Computed values

## LiTiIrSi (F-43m), temperature: 900, bands: hse06, carriers: holes, doping: 19
perturbation theory (r²SCAN) results
optical dielectric constant (AMSET input): 16.6